Computed values

We ran LDA on r2SCAN+rVV10 geometries on a polar o-phase (Pca21) ZrO$_2$ (011) film with 8 layers of metal ions and vacuum on both sides (bulk P ∥ c, 1×2 cell, 1 × [OH⁻(ads) on the +P face, H⁺(ads) on the −P face] per 76 Å² cell) (remark: not checked against measurements; sensitive to the arrangement of H) and found that its E$_{vac}$ at the face with positive polarisation charge referenced to E$_{vac}$ at the face with negative polarisation charge is -0.09 eV.

When a free-standing (101) film of 12 cation layers cut from polar orthorhombic (Pca21) HfO2 (polar axis c, with 3 H2O taken up on each face and 1 × (H⁺ taken off on the positive face and H⁺ added on the negative face) per 36 Å² cell) is calculated with r2SCAN on r2SCAN+rVV10 geometries (remark: not checked against measurements; some molecules are loosely bound and turn easily; sensitive to the arrangement of H), the E$_{vac}$ at the face with positive polarisation charge referenced to E$_{vac}$ at the face with negative polarisation charge is 1.18 eV.

When a polar o-phase (Pca21) Hf$_{0.5}$Zr$_{0.5}$O$_2$ (011) film with 8 layers of metal ions and vacuum on both sides (polarization along the c axis, alternating Hf/Zr layers, per 37 Å² surface cell: 3 adsorbed H$_2$O per side, 1 H⁺ moved from the positive to the negative side) is calculated with LDA on r2SCAN+rVV10 geometries (remark: not checked against measurements; sensitive to the arrangement of H), the E$_{vac}$ at the face with positive polarisation charge referenced to E$_{vac}$ at the face with negative polarisation charge is 0.73 eV.